| formula | symmetry | system | functional | remark | surface energy [J/m2] |
|---|---|---|---|---|---|
| potassium dithioferrate (KFeS2) | #15 | (110)-oriented surface | r2SCAN meta-GGA | - | 0.18 |
| Ga2IrNb3O12 | #14 | (012)-oriented surface | r2SCAN meta-GGA | may be polar | 1.13 |
| GaSeCl | #156 | (11-22)-oriented surface | r2SCAN+rVV10 | - | 0.42 |
| BaLa2Th(BO3)4 | #2 | (010)-oriented surface | r2SCAN meta-GGA | - | 0.78 |
| lizardite (Mg3Si2O5(OH)4) | #157 | (0001)-oriented surface | r2SCAN+rVV10 | may be polar | 0.54 |
| GaSb(BO3)2 | #148 | (10-14)-oriented surface | r2SCAN+rVV10 | - | 0.43 |
| WMoTe2S2 | #31 | (001)-oriented surface | r2SCAN+rVV10 | - | 0.22 |
| barium hexafluorostannate (BaSnF6) | #148 | (10-10)-oriented surface | r2SCAN meta-GGA | - | 0.37 |